Calculations on ordered AlP0.2As0.4Sb0.4 (space group #44) with DFT-PBE yield a m_e* of 0.35 m0.

With DFT (LDA), we obtain for Pb2ZrSnO6 (space group #123) (at 4 GPa) a m_e* of 0.26 m0.

With DFT-PBEsol, we obtain for HfO2 (space group Pca21) (+2.4% biaxial strain in the (001) plane) a m_e* of 1.83 m0.

Calculations on AlB5N6 (space group Amm2) with DFT (LDA) yield a m_e* of 0.61 m0.